At the r2SCAN + one-dimensional multiphonon theory with HSE06 coupling level, Rh on Ga's site in zinc-blende GaP (F-43m) (net spin 3 μB at charge -1 and 2 μB at charge -2) (remark: from an extrapolated curve; such values missed their lab check badly, and real capture can be far faster) shows a direct MPE electron capture cross section at 300 K (initial charge -1) of 5.2e-17 cm².

At the r2SCAN+rVV10 level, AlEt3 adsorbed on aminated monoclinic HfO2(001), with 3.8 bridging NH2 and 3.8 bridging OH per nm² (coverage 0.95 per nm², intact) (remark: the surface is metastable, as it has a lower form) shows an adsorbate charge state from Bader charge analysis (net charge, electron gain negative) of 0.04 e and an adsorption-induced vacuum level shift of 0.85 eV.

According to HSE06 ΔSCF on r2SCAN geometries, a nearest-neighbor Be_{Ga}–Li_{i} pair in beta-gallium(III) oxide (charge 0, on the Ga site with 4 O at 1.84 to 1.87 Å, atom: O with 1 Be at 1.59 Å, 1 Li at 1.79 Å and 2 Ga at 1.97 Å, 1.6 Å from the defect) (remark: such values missed their lab check) has an oxygen 1s core-electron binding energy minus its value at the same site in the defect-free lattice of 0.19 eV and an O 1s core-level binding energy shift relative to the average over O sites in the perfect crystal of -0.04 eV.

According to hybrid DFT (HSE06), Ge on Si's site near the interface of HfO2/SiO2 on Si(001) (0.7 Å into the amorphous SiO2 from interface 2, the first interface of SiO2 with HfO2, at a site bonded to 4 O) (remark: one site in one model; a metastable level; includes a wider rearrangement of the stack; not converged with the cell's size; this method missed its lab check) has an E(0/-1) − EV, with EV of Si of 0.72 eV, an energy from the 0/-1 defect level up to the conduction band minimum of silicon of 0.41 eV, a Fermi level above the amorphous SiO2 VBM at which charge states 0 and -1 have equal formation energy of 4.27 eV, a CTL (0/-1) depth below the a-SiO2 CBM of 3.20 eV, a Fermi level above the amorphous HfO2 VBM at which charge states 0 and -1 have equal formation energy of 3.92 eV and a CTL (0/-1) depth below the a-HfO2 CBM of 1.64 eV.

According to B3LYP-D4/C-PCM, the fifth transition state in the aqueous cleavage of the Si-N bond of Si(NH2)(OH)2-N(SiH3)2 (a cluster model of silicon nitride) by two HF (3 further explicit waters, etchant at 1 mol/L, its parts already together, associative path; at this point: Si-N breaks) has a Si–N_LG distance (LG: leaving group) of 3.315 Å and a magnitude of the imaginary vibrational frequency of 50 cm^-1.

According to DFT (r2SCAN), interfacial diffusion of Al at the Mo(110)/TiN(111) coincidence interface with Ti-terminated TiN (matched at 14:13 surface cells, rotated by 0.8°, TiN strained by 0.2% and -2.7%) (remark: this method missed its lab check; an idealized interface) has an Al–V pair migration energy along [-111] (Mo sites) of 1.52 eV and an Al–V pair migration energy along [1-12] (Mo sites) of 1.52 eV.

According to ωB97M-V//ωB97X-D3(BJ), the gas-phase protolysis Cu(P(CH3)3)Cp + HCOOH → Cu(P(CH3)3)(HCOO) + CpH (remark: this method missed its lab check on transition metals' reaction enthalpies) has a ΔH_rxn at 298 K of 4.6 kJ mol⁻¹, a Gibbs free energy change for the reaction at 100 °C and 1 bar of -3.2 kJ mol⁻¹, a Gibbs free energy change for the reaction at 200 °C and 1 bar of -5.1 kJ mol⁻¹, a Gibbs free energy change for the reaction at 300 °C and 1 bar of -6.9 kJ mol⁻¹ and a Gibbs free energy change for the reaction at 400 °C and 1 bar of -8.7 kJ mol⁻¹.

According to HSE06 on r2SCAN geometries, an O atom (neighbours Zn at 1.94 Å (which has 4 O), In at 2.05 Å (4 O), In at 2.10 Å (5 O); 3.28 Å from the defect) at an O vacancy holding one H (charge +1; as H on metal; the missing O was bonded to 1 In and 2 Zn; nearest metals Zn at 1.9 Å, In at 1.9 Å, Zn at 2.4 Å, In at 3.4 Å and In at 3.5 Å) in amorphous In-Zn-O with In:Zn = 2:1 (remark: such values missed their lab check; a learned potential made the glass; the sign means little, as η is near 1) has a nuclear quadrupole coupling constant C_Q of ¹⁷O of -3.39 MHz and an EFG asymmetry parameter η of 0.98.

At the optB88-vdW//rev-vdW-DF2 level, the reaction AlH3(N(CH3)3)* → AlH2(N(CH3)3)* + H* on Ir(111) precovered with 2.5 Me-amd per nm² (1.61 nm² cell, Me-amd: N,N'-dimethylacetamidinate) (remark: the same calculation in rev-vdW-DF2 missed its lab check on clean surfaces' barriers; it may split as it lands) shows an activation energy from the adsorbed reactant of 0.37 eV.

At the DFT (r2SCAN) level, an In atom (with a share of the trapped electrons; neighbours O at 2.06, 2.21, 2.22 and 2.24 Å; nearest metal In at 3.01 Å; 1.94 Å from the defect) at an O vacancy (charge 0; the missing O was bonded to 3 In; nearest metals In at 1.8 Å, In at 1.9 Å, In at 2.4 Å, Zn at 3.0 Å and In at 3.8 Å) in amorphous In-Zn-O with In:Zn = 5:1 (remark: such values missed their lab check, which had only other elements; a learned potential made the glass) shows a nuclear quadrupole interaction constant C_Q(¹¹⁵In) of -138 MHz and an EFG asymmetry parameter η of 0.66.

According to LAK on r2SCAN geometries, an In atom (bonded to 5 O; 3.76 Å from the defect) at interstitial H (charge -1; as H on metal; nearest metals In at 1.8 Å, In at 2.0 Å, In at 3.1 Å, In at 3.2 Å and In at 3.2 Å) in amorphous-phase In2O3 (remark: such values missed their lab check, which had only other elements; a learned potential made the glass; usually not the lowest form at this charge; the sign means little, as η is near 1) has a nuclear quadrupole interaction constant C_Q(¹¹⁵In) of 266 MHz.

At the rev-vdW-DF2 level, CH3OH(ad) → CH3O(ad) + H(ad) on Cp/Rh(211) (Cp precoverage 1.7 × 10¹⁴ cm⁻²) (1.78 nm² cell) (remark: this method missed its lab check on clean surfaces' barriers; the search may have missed a lower arrangement of the layer; any barrier to entering the layer is left out) shows an ETS − E(gas-phase reactant) of -0.14 eV.

According to transition-state theory on r2SCAN+rVV10, the reaction Si-C + HBr → Si-Br + H-C of one molecule with one Si-C bond in organosilicate glass (SiCOH) with CH2 as a quarter of its bridges (modelled as Si32C16O48H32) (at one 1.87 Å bond picked for a low transition state, with the attacked Si bonded to 2 O and 2 C, and the leaving C to 2 H and 2 Si at angles of 108°, 108° and 120° to the bond) (remark: not checked against measurements; the glass is a bond-switching model; rough, as the saddle's unstable mode wasn't resolved; no tunnelling or back reaction) has a log10 of the pre-exponential factor in s⁻¹ at 25 °C, including the zero-point contribution of 11.6, a log10(k/s⁻¹) at 400 °C, with the molecule already next to the bond of 3.9, a lg r at 400 °C (reaction frequency r per bond in s⁻¹, gas uptake equilibrated at 1 bar) of -2.7, a log10 of the pre-exponential factor in s⁻¹ at 400 °C, including the zero-point contribution of 12.4, a log10(k/s⁻¹) at 900 °C, with the molecule already next to the bond of 7.8 and a lg r at 900 °C (reaction frequency r per bond in s⁻¹, gas uptake equilibrated at 1 bar) of 0.9.

According to DFT (LDA), wz-ZnO with a cation-site Ca concentration of 50% (stress-free, one quasi-random Zn24Ca24O48 cell, single domain) (remark: the same calculation in r2SCAN+rVV10 missed its lab check; uncertain, as one strain is very soft) has a piezoelectric charge constant d33 of 62.6 pm/V, a piezoelectric charge constant d31 of -21.9 pm/V and a piezoelectric charge constant d15 of -4.7 pm/V.

According to HSE06-D3//r2SCAN+rVV10, SiMe3(NMe2) adsorbed on bare amorphous Al2O3 (coverage 0.90 per nm², intact) (remark: not checked against measurements; one small patch, and a learned potential made the glass; at best metastable, as a reacted form is lower in r2SCAN+rVV10) has an adsorption energy, defined as E(adsorbate/surface) − E(surface) − E(free adsorbate) of -1.98 eV.

According to RPBE//rev-vdW-DF2, *CH3CH2CH3 → *CH3CHCH3 + *H on NiAl(100) (Al-terminated) (remark: not checked against measurements) has a ΔE_rxn (species adsorbed separately) of -0.24 eV.

At the hybrid DFT (HSE06) level, a nearest-neighbor Ta_{W}–H_{i} pair in 2H-tungsten diselenide (2H polytype, at the measured lattice, charge 0, C2v symmetry, local vibrational mode: the 2nd highest of 3) shows a harm. freq. of 1377 cm^-1.

According to rev-vdW-DF2, the reaction HCOOH* → COOH* + H* on Mo(321) precovered with 3.6 N(CH3)2 per nm² (1.11 nm² cell) (remark: not checked against measurements) has a ΔE_rxn (species adsorbed separately) of -0.84 eV.

At the hybrid DFT (HSE06) level, an O vacancy with added NH near the interface of amorphous HfO2 on amorphous In2O3 (2.0 Å into the amorphous HfO2 from interface 1) (remark: one site in one model; shallow levels aren't counted; the passivant doesn't stay bonded at the defect; the defect moves or rebonds away from this site; a nearby site is lower; a lower state of another sort isn't counted; includes a wider rearrangement of the stack; a more oxidized form may be more stable) shows a stable charge state at the VBM of amorphous In2O3 of 6 e.

According to r2SCAN with HSE06 band edges + a polaron self-interaction correction, the Mg_{Al} defect in rhombohedral perovskite LAO (remark: this method missed its lab check on levels) has an E_ZPL (electron capture, initial charge 0) of 4.69 eV, a Franck–Condon shift for electron capture at charge 0 of 0.88 eV, a mean phonon energy Eph for capture of an electron by the 0 charge state of 58 meV, a S (Huang–Rhys, lower bound) for e⁻ capture at q = 0 of 15.0, a classical energy barrier to non-radiative electron capture by the defect in charge state 0 of 4.12 eV and an emission FWHM at 300 K for electron capture in charge state 0 of 0.59 eV.

At the harmonic transition-state theory on RPBE//rev-vdW-DF2 level, the reaction Co(cyclo[CCHCHCHCH])* → Co* + cyclo[CCHCHCHCH]* on Co/Si-terminated CoSi2(110) (remark: the saddle has no imaginary mode on a rigid slab) shows a log10(kf/s⁻¹) at 200 °C of 8.5, a log10(kf/s⁻¹) at 300 °C of 9.2, a log10(kf/s⁻¹) at 400 °C of 9.8 and a log10 of the reverse rate constant in s⁻¹ at 300 °C, per site at unit coverages of 6.8.

According to hybrid DFT (HSE06), La-doped tetragonal (P42/nmc) Hf0.25Zr0.75O2 with La on 12.5% of cation sites and compensating vacancies on 3.12% of O sites (stress-free, one quasi-random Zr21Hf7La4O62 cell) (remark: not checked against measurements; the tetragonal cell is distorted, and is tetragonal only on average) has a calculated Eg (counting any defect levels) of 5.5 eV.

At the DD-RSH-CAM level, the P_{O} defect in ordered Mg0.5Zn0.5O (Pmc2_1) (an ordered alloy, on the 2a site with 2 Mg + 2 Zn neighbours at a mean 1.98 Å) (remark: this method missed its lab check on levels) shows a zero-phonon energy for hole capture at a centre of charge -1 of 4.07 eV, a Franck–Condon shift for hole capture at charge -1 of 0.85 eV, an average phonon energy for hole capture in charge state -1 of 57 meV, a lower bound on the Huang–Rhys factor S for hole capture in charge state -1 of 15.0, a classical NMP hole-capture barrier (initial charge state -1) of 3.03 eV and a luminescence band maximum for radiative capture of a hole by the defect with charge -1 of 3.22 eV.

According to DFT (r2SCAN), interstitial H near the interface of ZrO2/SiO2 on Si(001) (0.4 Å into the amorphous ZrO2 from interface 2, the first interface of SiO2 with ZrO2, bonded to 1 O at charge +1, bonded to 2 Zr at charge -1) (remark: one site in one model; one charge is only metastable; the H stays a proton, with its electrons on the stack's own atoms; its depth differs with its charge; the same calculation in HSE06 missed its lab check) has an E(0/-1) − EV, with EV of Si of -0.64 eV.